First-principles data

With r2SCAN meta-GGA, we obtain for hexagonal Li3Tl5Sb in P6_3/mcm a magnetic moment of 0.00 μB/atom.
With r2SCAN+rVV10, we obtain for monoclinic KBiP2Se6 in P2_1 an E_f of -0.49 eV/atom.
With r2SCAN+rVV10, we obtain for tetragonal LiBTe2 in I-42d a density of 4.89 g/cm^3, a signed distance to the hull of all other phases (positive above) of 176 meV/atom and an atomization energy per atom of 3.50 eV/atom.
With PBEsol, for the best-conducting or the mean polarisation, we obtain for rhombohedral Li5Mg3Pd5Ge5 in R3m (wavelength: 532, thickness: 10) a lowest plasmon energy ħω_p (highest-conductivity or averaged polarization) of 2.57 eV.
Calculations on trigonal Cs4CdC16 in P-3m1 with r2SCAN meta-GGA yield a magnetic moment of 0.00 μB/atom.
With r2SCAN meta-GGA, we obtain for monoclinic Cs2RbBiF6 in P2_1/c a maximum phonon frequency ω_max at the Gamma point (no NAC) of 437 cm⁻¹, a position of the strongest Raman peak between 120 and 400 cm⁻¹ of 166 cm⁻¹, a Raman scattering efficiency of the strongest peak in the 120–400 cm⁻¹ range of 13.8 10⁻⁹ per cm and steradian, a Raman efficiency summed over all non-longitudinal modes between 120 and 400 cm⁻¹ of 50.0 10⁻⁹ per cm and steradian and an area of the most intense Raman band in the 120–400 cm⁻¹ range as a percentage of the full-spectrum area of 15 %.
Calculations on tetragonal YPt2Be2C in I4/mmm with r2SCAN meta-GGA yield a density of 9.99 g/cm^3, a signed distance to the hull of all other phases (positive above) of 187 meV/atom, an atomization energy per atom of 5.75 eV/atom and a Fermi-level density of states of 0.20 per eV per atom.
Calculations on tetragonal Bi2MgSe4 in I-4m2 with HSE06 hybrid DFT yield a calculated bandgap energy of 0.71 eV.
Measurements on Ga2O3 (C2/m) find a band gap of 4.98 eV. With r2SCAN meta-GGA, we obtain for Ga2O3 in P21 a calculated bandgap energy of 2.92 eV.
Calculations on cubic HfAs in Fm-3m with linear response in r2SCAN yield an electron-phonon coupling constant λ of 1.16.
With r2SCAN+D4, we obtain for Te2O3F2 in P-1 an E_f of -1.55 eV/atom.
Calculations on tetragonal LuRuC in P4_2/mmc with r2SCAN+rVV10 yield an E_f of -0.33 eV/atom.